Computed values

ReH7C2O5 (P-1)
functional: r2SCAN+rVV10
elastic shear modulus: 10.6 GPa
elastic modulus: 26.9 GPa
Poisson's ratio σ: 0.27
ρ: 3.70 g/cm3
bulk modulus of elasticity: 19.2 GPa
universal elastic anisotropy index: 0.82